DFT (PBEsol) gives Mg<sub>5</sub>Al<sub>6</sub>O<sub>14</sub> (C2/m, monoclinic) (compare: mixture) a GGA-PBEsol bandgap E<sub>g</sub> of 4.62 eV.